DFT results

At the DFT-r2SCAN level, HfTi2N3 [Immm, #71] (remark: doubtful: it includes the strain energy of another functional's geometry) shows an alloy formation enthalpy from the Fm-3m parent compounds HfN and TiN of 10.68 meV atom⁻¹.
According to PET-OMAD-S (machine-learned potential), C substituting for N (next to 6 Hf) in ordered Hf0.75Ti0.25N [R-3m, #166] (1 in 16) has a substitution energy E_sub of 1.46 eV.
At the TPSS level, YScAl4N6 [Cm, #8] shows a computed band-gap energy of 2.54 eV.
At the MACE-MPA-0 (machine-learned potential) level, a neutral Na-on-Al antisite in α-NaAlO2 (under +1.2% of biaxial strain in the (0001) plane (on the ordered crystal's own axes), 28-atom cell, from the pure elements) shows an energy of formation of 7.38 eV.
At the DFT (LDA) level, the (110) facet of CSi4 [C2/m, #12] (4.8 Å film) shows a work function Φ of 4.76 eV.
According to HSE06@PBE, a two-dimensional crystal of BiSb5Se2Te7 [Cm, #8] (1 layer) has a computed direct gap E_g,dir of 1.242 eV.
According to DFT-PBE, the (11-20) facet of ordered In0.6Al0.4P [R3m, #160] (6.1 Å film) has an E_surf of 0.70 J/m2.
At the DFT-PBEsol level, ordered PtGe0.5Si0.5 [Pmma, #51] shows a lattice parameter a of 4.904 Å, a cell parameter along the b axis of 4.908 Å and a unit cell dimension c of 5.001 Å.